## rhombohedral barium titanate (No. 160), chromium in an interstitial position (Cr_i)
DD-RSH-CAM results
distance from the Cr atom to its nearest neighbour, O (charge 0): 1.96 Å

## bixbyite In2O3 (Ia-3), Mn on In's site, C2-symmetric In site, charge +2, 2 unpaired electrons, no free-carrier scattering, 1e20 defects/cm³
PBEsol (partly with r2SCAN force constants) + T-matrix and Boltzmann transport results
remark: the same calculation in r2SCAN missed its lab check on dopants that give free carriers; the defect's scattering is probably a little low; leaves out scattering by the defect's spin or reorientation
lattice thermal conductivity at 200 K: 17.7 W/(m K)
lattice thermal conductivity at 400 K: 8.30 W/(m K)
lattice thermal conductivity at 600 K: 5.68 W/(m K)

## 4H-silicon carbide (No. 186), beryllium substituting for silicon next to vanadium substituting for silicon, 4H polytype, charge 0, spin 1/2, on the hexagonal site of Si and the quasi-cubic site of Si, about C1 symmetry, nucleus: V with 4 C at 1.85 to 1.97 Å, part of the defect, 4.45 Å from the atom with the most spin
r2SCAN on HSE06 geometries results
remark: transition-metal guests' couplings missed their lab check
isotropic ⁵¹V hyperfine coupling a: 0.29 MHz
axial ⁵¹V hyperfine coupling b (A∥ = a + 2b): 1.74 MHz

## gaseous AsMe2(SMe), name: (methanethiolato)dimethylarsine
binary-encounter-Bethe (BEB) theory on G0W0 levels//ωB97X-D3(BJ) results
remark: not checked against measurements
electron-impact ionization rate coefficient (Maxwellian electrons, kT = 2 eV): 8.3e-16 m³/s
electron-impact ionization rate coefficient (Maxwellian electrons, kT = 3 eV): 5.6e-15 m³/s
electron-impact ionization rate coefficient (Maxwellian electrons, kT = 5 eV): 3.1e-14 m³/s
electron-impact ionization rate coefficient (Maxwellian electrons, kT = 10 eV): 1.5e-13 m³/s

## monoclinic zirconia (No. 14), vanadium substituting for zirconium, charge -2, spin 3/2, about C1 symmetry, nucleus: O with 3 Zr at 2.10 to 2.23 Å and 1 V at 2.26 Å, 2.26 Å from the atom with the most spin
DD-PBE0 on HSE06 geometries results
isotropic ¹⁷O hyperfine coupling a: -1.61 MHz
axial ¹⁷O hyperfine coupling b (A∥ = a + 2b): 0.59 MHz
quadrupole coupling eQVzz/h of ¹⁷O: 0.41 MHz
net spin on the atom (in its Voronoi cell): 0.032 electrons

## Cu diffusion along the coincidence interface of Ru(0001) with O-terminated α-quartz SiO2(0001), 13:4 heterointerface supercell, azimuthal angle 13.9°, misfit strain of -0.9% and -0.9% accommodated in SiO2
RPBE results
remark: the same calculation in r2SCAN missed its lab check; an idealized interface
segregation energy from its most stable site in bulk Ru (negative if bound): -0.90 eV

## cubic titanium carbide (TiC) (No. 225), titanium vacancy hopping, self-diffusion, rich conditions limited only by precipitation of the pure elements or spontaneous vacancies, not by secondary compounds
optB86b-vdW on r2SCAN geometries results
remark: the same calculation in r2SCAN missed its lab check; a lower path may be missing; diffusion in real samples may be far faster
activation energy of diffusion with equilibrium vacancies (Ti-rich): 9.89 eV
activation energy of diffusion with equilibrium vacancies (C-rich): 9.02 eV

## SiCl(CH2)(CH3)2 + H2O abstraction channel of the gas-phase SiCl(CH3)3 + OH reaction
PBE0-D3(BJ)//ωB97X-D3(BJ) results
remark: the same calculation in ωB97M-V missed its lab check on activation energies
activation enthalpy at 298 K (from separated reactants, doublet path): -14.3 kJ/mol